* Ga₃AlN₂Sb₂ (space group R3m): HSE density of electronic states g(E) within roughly 0.2 eV on either side of the Fermi level 0.257 states/eV per atom
* Ta₂NbW₃C₃ (space group P3m1): WC density of electronic states g(E) within roughly 0.2 eV on either side of the Fermi level 0.334 states/eV per atom